Simulation summary

Cd on a CdS(0001) substrate; r²SCAN with HSE06 band edges (remark: this method failed a lab check: a barrier's change between two contacts on one III–V crystal; this method failed a lab check: a barrier's change between two nitrides or other such compounds on Si or Ge); ΦBn 0.341 eV; ΦBp 1.82 eV
MgTe(10-10)/Mg2Si(111) stack; r²SCAN+rVV10; work of separation W_sep 0.796 J m-2; shortest nearest-neighbor distance across the interface 2.70 angstrom; interfacial dipole 1.29 eV
Pmmn Cu3Sn(001) on Pm-3m SrMg(100); r²SCAN+rVV10; work of separation W_sep 2.08 J m-2; shortest nearest-neighbor distance across the interface 2.57 angstrom; junction contact potential 1.24 eV
HfSiS(001)/ZnSnSb2(110) stack; r²SCAN+rVV10; shortest nearest-neighbor distance across the interface 2.73 angstrom; interfacial dipole 0.177 eV
Ta(110)/CaZrO3(001) (orthorhombic perovskite structure) stack; r²SCAN+rVV10 with HSE06 band edges; ΦBn 1.45 eV
Ba2ZnN2(001) with a ZnSb(010) overlayer; r²SCAN+rVV10 with HSE06 band edges; valence band discontinuity ΔEv (positive if higher in ZnSb) -0.245 eV; conduction band discontinuity ΔEc (positive if higher in ZnSb) -0.764 eV
KErS2(0001)/Ta3N5(001) stack; r²SCAN+rVV10; work of separation W_sep 0.748 J m-2; shortest nearest-neighbor distance across the interface 2.55 angstrom; interfacial dipole -3.18 eV
rhombohedral Al3Co2Fe3 in #160; r2SCAN meta-GGA; average volume per atom 11.6 A^3/atom